Computed values

Task: estimate the r2SCAN's bands fitted to HSE06's (with spin-orbit coupling) result for chalcopyrite As2MgSn in I-42d (temperature: 900, bands: hse06, carriers: electrons, doping: 19).
Answer: band-gap energy of the bands employed, from HSE06 with spin-orbit coupling (SOC) 1.20 eV

Q: What does r2SCAN give for Al4Fe5Si in C2/m?
A: The atomic volume is 11.9 Å3/atom.

Q: What does Boltzmann equation in the hybrid HSE06 give for MgZrN2 in P3m1?
A: The HSE06 BTE fraction of phonon thermal conductivity arising from intermode tunneling at room temperature is 0.80 %, the ratio of κ_L along the most conductive direction to that along the least conductive at room temperature (Boltzmann transport, HSE06) is 1.28, the lattice thermal conductivity along the least conductive direction at room temperature (BTE, HSE06) is 18.91 W m⁻¹ K⁻¹, the HSE06 mean relative line width of the phonon modes at room temperature from the Peierls-Boltzmann equation is 1.37 % and the directionally averaged HSE06 κ_L at room temperature is 22.5 W m⁻¹ K⁻¹.

Task: estimate the r2SCAN result for Al3CoLu2 in P6_3/mmc.
Answer: atomic volume 17.8 Å3/atom

Q: What does r2SCAN give for Rh3Te8 in R-3?
A: The atomic volume is 25.0 Å3/atom.

Task: estimate the r2SCAN result for Cu3Tb7Te12 in P31m (temperature: 300).
Answer: c-axis κ_lat at room temperature from first-principles Boltzmann transport (r²SCAN) 1.20 W m⁻¹ K⁻¹

Q: What does r2SCAN+rVV10 give for V2Mo2O11 in R-3m?
A: The bulk modulus K is 67 GPa.

Q: What does r2SCAN give for CuNi9Ta2 in P4/mmm (remark: the magnetic order is undecided)?
A: The magnetic moment is 0.04 μB/atom.

Task: estimate the r2SCAN+U result for Cu4Mo5O17 in P-1.
Answer: thermal-conductivity-weighted median phonon mean free path Λ_50 at room temperature (Boltzmann transport, r2SCAN with Hubbard U) 25.4 nm and four-phonon scattering fraction for heat-carrying modes at room temperature from the Boltzmann transport equation with r2SCAN+U 14.0 %

Q: What does Boltzmann equation in the hybrid HSE06 give for CuO2Rb3 in P2_1/c?
A: The HSE06 mean relative line width of the phonon modes at room temperature from the Peierls-Boltzmann equation is 8.60 %.

Q: What does anisotropic Eliashberg theory in r2SCAN give for α-MoSi2 in I4/mmm?
A: The anisotropic Eliashberg T_c (r2SCAN, with any spin-orbit correction) is 0.0 K.

Q: What does r2SCAN with independent particles and HSE06's gap, where absorption reaches 1 per μm give for huntite-type B4Ga3O12Y in R32 (remark: by direct transitions alone, 0.34 eV above the indirect gap)?
A: The E(α = 1 μm⁻¹) is 7.08 eV.

Task: estimate the r2SCANh result for AlCdInSe4 in I-4.
Answer: electronic contribution to the dielectric constant 5.70, frequency of the softest optical mode at the Brillouin-zone center 63 1/cm and highest phonon frequency at Γ with the non-analytical term correction 387 1/cm

Task: estimate the r2SCAN+rVV10 result for the (010) surface of SrSbO2Cl in Cmcm.
Answer: surface energy γ 0.56 J/m2

Task: estimate the r2SCAN result for Al2O11Te4 (10-1) in P1 (remark: perhaps lowered by a distortion).
Answer: surface energy γ 0.55 J/m2

Q: What does r2SCAN+DMFT at 600 K with a fixed double counting give for MnRu3 in P63/mmc (remark: with mostly assumed scattering)?
A: The electronic thermal conductivity κ_e in the paramagnetic state at 600 K from DMFT is 81.6 W m⁻¹ K⁻¹.